DFT results

crystal, space group, case, functional, remark, result
CoNiCu6, #160, -, PET-OMat-S (machine-learned potential), -, "elastic modulus C44 47.55 GPa; Poisson's ratio from the Hill-averaged bulk and shear moduli 0.334; speed of sound (longitudinal, polycrystalline) 5.086 km/s; transverse wave speed cT in a polycrystalline solid 2.537 km/s; elastic-constant Debye temperature TD 375.2 K"
Fe5Co4Ge(100) slab, #12, 11.5 Å thick, DFT-PBEsol, -, surface formation energy 3.07 J m-2
Sr6Cd4GeP7, #1, middle pair, DFT-HSE06, doubtful: it includes the strain energy of another functional's geometry, defect–defect interaction energy (negative if attractive) 0.671 eV
PtAu, P4/nmm, "neutral Au-on-Pt antisite, 36-atom cell", DFT-HSE06, -, density of electronic states g(E) within roughly 0.4 eV on either side of the Fermi level 0.500 states/eV per atom